DFT results

BaSrAl2 (110) surface (Cmcm, no. 63), 4.4-Å-thick slab / HSE06 hybrid DFT (remark: doubtful: it includes the strain energy of another functional's geometry) / specific surface energy: 0.60 J/m2